According to DFT (r2SCAN), hexagonal BaLa₄Si₃O₁₃ [P6₃] has a largest effective transverse piezoelectric coefficient of a clamped film of 0.54 C/m2. At the DFT (r2SCAN) level, tetragonal Cs₃Ta(O₂)₄ [I4̄2m] shows a largest effective transverse piezoelectric coefficient of a clamped film of 0.27 C/m2 and an energy harvesting figure of merit in the optimum orientation of 0.94 GPa. According to DFT (r2SCAN), hexagonal CaLa₄Si₃O₁₃ [P6₃] has a largest effective transverse piezoelectric coefficient of a clamped film of 0.55 C/m2. At the DFT (r2SCAN) level, orthorhombic NH₄BePO₄ [Pna2₁] shows a largest effective transverse piezoelectric coefficient of a clamped film of 0.34 C/m2 and an energy harvesting figure of merit in the optimum orientation of 2.1 GPa. According to DFT (r2SCAN), K3Cu(CN)4 [R3c] has a largest effective transverse piezoelectric coefficient of a clamped film of 0.28 C/m2 and an energy harvesting figure of merit in the optimum orientation of 1.8 GPa. At the DFT (r2SCAN) level, orthorhombic BaSrPdO₃ [Imm2] shows a largest effective transverse piezoelectric coefficient of a clamped film of 0.51 C/m2 and an energy harvesting figure of merit in the optimum orientation of 1.5 GPa. According to r2SCAN+rVV10 and r2SCAN, monoclinic BiIn₃S₄ [Cc] has a largest effective transverse piezoelectric coefficient of a clamped film of 0.72 C/m2 and an energy harvesting figure of merit in the optimum orientation of 3.0 GPa. At the DFT (r2SCAN) level, Ta3AsP6O24 [R3] shows a largest effective transverse piezoelectric coefficient of a clamped film of 1.15 C/m2. According to r2SCAN+rVV10 and r2SCAN, monoclinic BaAu₂GeSe₂S₂ [C2] has a largest effective transverse piezoelectric coefficient of a clamped film of 0.27 C/m2 and an energy harvesting figure of merit in the optimum orientation of 0.58 GPa. At the r2SCAN+U and HSE06 level, monoclinic CsMnP₄O₁₂ [P2₁] shows a largest effective transverse piezoelectric coefficient of a clamped film of 0.22 C/m2 and an energy harvesting figure of merit in the optimum orientation of 0.87 GPa. At the DFT (r2SCAN) level, BaS3O9 [P21] shows a largest effective transverse piezoelectric coefficient of a clamped film of 0.13 C/m2 and an energy harvesting figure of merit in the optimum orientation of 0.33 GPa. According to DFT (r2SCAN), AlPO4 [C2] has a largest effective transverse piezoelectric coefficient of a clamped film of 0.04 C/m2 and an energy harvesting figure of merit in the optimum orientation of 0.06 GPa.